Simulation summary

beta-Si3N4 (#176), C_Si–C_Si complex, charge +1, spin 1/2, about Cs symmetry, nucleus: N with 3 Si at 1.73 to 1.74 Å, 2.79 Å from the atom with the most spin, mean of 2 alike | HSE06 | ¹⁴N A-tensor eigenvalue of smallest magnitude 1.63 MHz | principal component of A(¹⁴N) with the second-largest magnitude 1.65 MHz | largest-magnitude principal component of the nitrogen-14 hyperfine interaction 9.84 MHz | core-polarization contribution to the ¹⁴N isotropic hyperfine coupling constant -2.51 MHz